First-principles data

rev-vdW-DF2 run on reaction Ru(C2H5)Cp(CO)2* → Ru(C2H5)Cp(CO)* + CO* on Ru(0001) precovered with 7.5 CO per nm², 1.59 nm² cell finished: TS Ru···C distance (bond cleavage) = 2.61 Å, modulus of the imaginary harmonic frequency of the transition structure on a rigid slab = 74 cm⁻¹, net Bader charge on the adsorbate in the activated complex = -0.40 e, change in forward activation energy on including zero-point energy = -0.02 eV